Within DD-r²SCAN, the Be(Ga)–S(As) pair in CuAu-I ordered In₀.₅Ga₀.₅As (space group #115) (chemically ordered alloy, most stable configuration at every charge state) (remark: not checked against measurements) is found to have a V_rel (q = 0) of -17.0 Å3, a strain derivative of the formation energy in charge state 0 under tensile biaxial strain in the (001) plane of 72 meV/%, a strain coefficient of the formation energy (tension positive) for uniaxial loading along [100] of the tetragonal cell with free lateral relaxation, most negative or least positive over orientations, charge 0 of 31 meV/% and a max ∂E_form/∂ε for uniaxial stress along tetragonal [100], tension positive, maximum taken over orientations, charge state q = 0 of 40 meV/%.
Within optB88-vdW//rev-vdW-DF2, Ti(CH₃CH(CH₃)O)4* -> Ti(CH₃CH(CH₃)O)3* + CH₃CH(CH₃)O* on Si-terminated C54-TiSi₂(111) with 4.4×10¹⁴ I cm⁻² preadsorbed (in-plane cell area 1.82 nm²) (remark: the same calculation in rev-vdW-DF2 missed its lab check on clean surfaces' barriers; the surface itself rearranges; the layer rearranges into a higher form than its reference, and a lower one may exist; any barrier to entering the layer is left out; only an estimate, as no saddle converged) is found to have an E_a,app (from the gas-phase reactant) of -0.38 eV.
Within harmonic transition-state theory on r²SCAN+rVV10//rev-vdW-DF2, the TaI* → Ta* + I* elementary step on the (110) facet of Al₃Ta (Al termination, 9.3 C/nm² precoverage) (in-plane cell area 1.4 nm²) (remark: the same calculation in rev-vdW-DF2 missed its lab check on clean surfaces' barriers; the surface itself rearranges; the layer rearranges into a lower form than its reference; the layer has a lower arrangement that the search missed; counts from the reactant's rearranged layer; the search may have missed a lower arrangement of the layer; may include a further rebuilding of the surface) is found to have a log10 k_fwd (s⁻¹) at 200 °C of 6.1, a log10 k_fwd (s⁻¹) at 300 °C of 7.2 and a log10 k_fwd (s⁻¹) at 400 °C of 8.0.
HCOO on CO-precovered Mo(110) (7.1 CO/nm²) (in-plane cell area 1.12 nm²) was studied in rev-vdW-DF2 (remark: this method missed its lab check on clean surfaces), where its reaction energy to form it from the gases H₂O, CH₄ and H₂ equals 0.27 eV and its E_ads − E_ads(clean surface), positive if weaker equals 0.43 eV.
An O atom (neighbours In at 2.08 Å (which has 5 O), In at 2.11 Å (4 O), In at 2.15 Å (5 O); 2.4 Å from the defect) at an O vacancy (charge 0; the missing O was bonded to 4 In; nearest metals In at 1.7 Å, In at 2.1 Å, In at 2.2 Å, In at 2.4 Å and Ga at 3.4 Å) in amorphous multicomponent oxide with In, Ga and Zn cations in a mole ratio of 3:1:2 (1 eV smearing, energy calibration from the experimental ZnO peak position) was studied in r²SCAN with a full core hole (remark: such values missed their lab check; a learned potential made the glass; includes a lasting rearrangement of the glass), where its O K-edge XANES onset energy at σ = 0.25 Mb equals 530.67 eV, its spectral centroid E_c of the oxygen K-edge absorption in the range 528 to 548 eV equals 538.19 eV, its O K-edge XANES peak energy (peak 1 of 4) equals 532.7 eV, its photon energy of O K-edge absorption peak 2 of 4 equals 534.6 eV, its O K-edge XANES peak position (peak 3 of 4) equals 537.9 eV and its position of the 4th of 4 absorption peaks at the O K edge equals 544.3 eV.
Within detailed balance with unit sticking on rev-vdW-DF2, AlFI₂ adsorbed on Al-terminated D023-ZrAl₃(110) (remark: this method missed its lab check on binding energies) is found to have a log10(k_des/s⁻¹) at 200 °C of -9.6, a log10(k_des/s⁻¹) at 300 °C of -4.9 and a log10(k_des/s⁻¹) at 400 °C of -1.6.
Within HSE, the Mg(Zr)–Ta(Zr) pair in monoclinic ZrO₂ (space group #14) (charge 0, spin 1/2, about C1 symmetry, nucleus: Zr with 7 O at 2.06 to 2.26 Å, 2.26 Å from the atom with the most spin) (remark: this charge is never the stable one; the isotropic part is numerically unsure by about 3 MHz; the isotropic part lacks core polarization) is found to have an isotropic ⁹¹Zr HFCC of 9.95 MHz.
One impact of a neutral 25 eV Ar atom on initially bare TiN(100), after 5.6 exchanges per nm² of N for O (0 K slab, normal-incidence trajectory whose line lies 1.02 Å from O at the top and 1.35 Å from Ti 0.2 Å under the top) was studied in r²SCAN molecular dynamics (remark: one trajectory, not a mean), where its maximum E_recoil over all O atoms of the slab equals 5.08 eV.
Within rev-vdW-DF2, the reaction Ru(EtCp)(dmpd)* → Ru(dmpd)* + (EtCp)* on Ru(0001) precovered with 7.5 CO per nm² (1.59 nm² cell, dmpd: 2,4-dimethylpentadienyl) (remark: this method missed its lab check on clean surfaces' barriers; a lower path may have been missed; any barrier to entering the layer is left out; the saddle is mainly another motion than the bond's breaking) is found to have an E_a,app (from the gas-phase reactant) of -0.99 eV.
a near-interface Ge dangling-bond defect backed by one Ge and two Si at SiO₂ on relaxed Si₀.₅Ge₀.₅(001) (0.5 Å into the Si0.5Ge0.5 from interface 2, total charge 0, reaction: Ge-H + HF → Ge-F + H2) was studied in HSE (remark: one path at one site in one model; not checked against measurements), where its ΔE_IS relative to a lone neutral passivated DB and HF gas equals 0.18 eV, its E(TS) w.r.t. isolated passivated site (q = 0) + gas-phase HF equals 1.72 eV and its asymptotic reaction energy (separated reactants to separated products) equals -0.09 eV.
Within LC-ωPBE-D3(BJ)/SMD//B3LYP-D4, the aqueous oxidation of the Ge-H bond of GeH2(SiH3)-H (a cluster model of SiGe) by H2O2 with HF (3 further explicit waters, etchant at 1 mol/L, its parts already together, one-step oxidation) (remark: this method missed its lab check) is found to have a Gibbs free energy of the reactant complex relative to the separated reactants at 25 °C of 22.9 kJ/mol, a relative Gibbs energy of the TS referenced to separated reactants (Ge-O forms, H-O forms, Ge-H breaks, O-O breaks, H transfers, 25 °C) of 171.5 kJ/mol and a Gibbs free energy of the product complex relative to the separated reactants at 25 °C of -350.0 kJ/mol.
Within r²SCAN+rVV10//rev-vdW-DF2, Ru(Me-amd)2(CO)2 adsorbed on Al-terminated RuAl(100) precovered with 14.9 Al per nm² (1.61 nm² cell, Me-amd: N,N'-dimethylacetamidinate) (remark: the same calculation in rev-vdW-DF2 missed its lab check on clean surfaces; the surface itself rearranges; the layer is metastable) is found to have an adsorption energy, with more negative values meaning stronger binding of -2.51 eV.
Within GGA-PBEsol, the band of the Mo-O stretch of O bonded to Mo and Si (mixed with the Si-O stretch of O bonded to Mo and Si; bend of OH bonded to Si; one mode per cell) at the reacting site after the step O-H* + MoO2Cl2 → O-MoO2Cl* + HCl on Si(111) with a full monolayer of OH groups in on-top sites (in-plane cell area of 1.2 nm²) (remark: not checked against measurements; an idealized termination; the product may have lower forms) is found to have an out-of-plane IR intensity per cell of 120 km/mol.
Within rev-vdW-DF2, gaseous Sc(C8H13O3)3 (C8H13O3 has SMILES CC([O-])=CC(=O)OC(C)(C)C) (from the crystal with space group P21/c, 4 formula units per primitive cell, hypothetical packing copied from the Fe analogue) is found to have a total dipole moment μ_tot of 3.47 D and a mean distance between bonded scandium and oxygen atoms of 2.101 Å.
the aqueous cleavage of the Si-N bond of Si(NHSiH3)3-NH2 (a cluster model of silicon nitride) by HO2⁻ (keeping its O-O bond) (3 further explicit waters, etchant at 1 mol/L, associative path) was studied in ωB97M-V/SMD//B3LYP-D4 (remark: this method missed its lab check), where its Gibbs free energy of the reactant complex relative to the separated reactants at 25 °C equals 16.4 kJ/mol, its ΔG_TS1 relative to the sum of the isolated reactants (Si–O bond making, T = 25 °C) equals 38.3 kJ/mol, its G(first intermediate, adduct) − G(separated reactants) at 25 °C equals 20.5 kJ/mol, its Gibbs free energy of the second transition state (H transfer) relative to the separated reactants at 25 °C equals 44.4 kJ/mol, its Gibbs energy ΔG of the 2nd intermediate (addition complex) relative to the infinitely separated reactants at 25 °C equals 12.8 kJ/mol and its Gibbs free energy of the product complex relative to the separated reactants at 25 °C equals -26.7 kJ/mol.
Within r²SCAN, an O atom (bonded to 3 In; 2.73 Å from the defect) at an O vacancy (charge +2; the missing O was bonded to 2 In and 1 Zn; nearest metals In at 2.4 Å, Zn at 2.5 Å, In at 2.6 Å, In at 3.3 Å and In at 3.6 Å) in amorphous multicomponent oxide with In, Ga and Zn cations in a mole ratio of 10:1:1 (remark: such values missed their lab check; a learned potential made the glass; the structure isn't a minimum in HSE06; includes a lasting rearrangement of the glass) is found to have a nuclear quadrupole coupling constant C_Q of ¹⁷O of 5.15 MHz and an asymmetry η_Q of the quadrupole coupling tensor of 0.58.
Within HSE, the Nb(Sn)–Zn(Sn) pair in rutile SnO₂ (charge +1, spin 1, about C1 symmetry, nucleus: Nb with 6 O at 1.83 to 2.10 Å, part of the defect, 4.89 Å from the atom with the most spin) (remark: not checked against measurements; the sign means little, as η is near 1) is found to have an eQV_zz/h of the ⁹³Nb nucleus of -42.7 MHz and an asymmetry of the EFG tensor of 0.90.
The reaction ZrBr3* + F* + SiBr4(g) → ZrBr4* + SiFBr3(g) at a top Zr atom (originally bonded to 6 F) on β-ZrF₄(-111) surface (surface area of 1.80 nm² per cell) was studied in r²SCAN+rVV10 (remark: not checked against measurements; a state may be metastable), where its energy change on ligand uptake equals 0.31 eV.
Within RPBE on r²SCAN geometries, vanadium incorporated on the Cu sublattice in Al₂Cu (space group #140) (remark: not checked against measurements) is found to have a V impurity formation energy, referenced to bulk V and bulk Cu of 1.05 eV.
Within r²SCAN, Co on Al's site in alpha-Al2O3 (space group R-3c) (net spin 0 μB at charge 0 and 1 μB at charge -1, in a metastable form at charge -1) (remark: a lower electronic state was found; this method missed its lab check) is found to have a trap level E_t − E_v (0/-1) of 3.56 eV and a trap depth E_c − E_t (0/-1) of 3.59 eV.
A surface Ga atom (bonded to 5 O, and to O of the adsorbate; 1.7 Å below the adsorbate-free surface's top heavy atom) beside the adsorbed product of the step O-ZnEt* + H2O → O-Zn(OH)* + C2H6 (earlier: ZnEt2 binds at O-H and loses Et as C2H6) on hydroxylated β-Ga2O3(010), with 5.8 terminal OH and 5.8 bridging OH per nm² (coverage 0.73 per nm²) was studied in r²SCAN ΔSCF on r²SCAN+rVV10 geometries (remark: its lab check passed, but had no case like this; the product may have lower forms), where its Ga 2p3/2 CLS relative to the substrate component equals 0.08 eV, its Ga 2p3/2 core-level shift excluding final-state screening, relative to the same line of the substrate equals -0.18 eV and its Ga 2p3/2 XPS shift due to final-state effects, measured from the substrate's own peak equals 0.26 eV.
ZnCu (space group #221) (fully relaxed (110)[1-11] shear deformation) was studied in r²SCAN (remark: this method missed its lab check; so low a stress is rough, and there may be a later peak), where its ideal shear strength (first maximum of the true stress) equals 0.70 GPa and its theoretical strength as a fraction of the shear modulus (τ_th/μ) equals 0.060.
thermal ALD of Ti5Si3 on Si/Ti-terminated Ti5Si3(0001) from Ti(C6H6)2, then SiH4 (doses: 10 Pa for 2 s then 100 Pa for 10 s, with 5 s purges) was studied in a mean-field microkinetic model on rev-vdW-DF2 (worse than guessing on published processes) (remark: this model missed its lab check; growth from the precursor alone may be false; the model has no sink for the precursor's carbon, so any that stays limits growth; no growth of Ti5Si3, with solid SiC favoured; that may be false, as this functional puts deposition too far uphill), where its net Si GPC at 300 °C equals 0.00 atoms/nm², its net Ti GPC at 300 °C equals 0.00 atoms/nm², its net Si GPC at 400 °C equals 0.00 atoms/nm² and its net Ti GPC at 400 °C equals 0.00 atoms/nm².
The band of the antisymmetric C-H stretch of CH3 bonded to N (the lower in wavenumber of 2 such; 5 modes per cell) at the reacting site after the step La-O-H* + Hf(NMe2)4 → La-O-Hf(NMe2)3* + HNMe2 (earlier: LaCp3 binds at O-H and loses Cp as CpH, then H2O replaces the grafted group's Cp with OH, releasing CpH (twice)) on hydroxylated α-cristobalite SiO₂(101) (single silanols, 4.9 OH/nm²) (in-plane cell area of 1.6 nm²) was studied in GGA-PBEsol (remark: another conformer than in r2SCAN+rVV10; other bonds also changed, which the equation doesn't show; the product may have lower forms), where its average length of the stretching bonds equals 1.112 Å.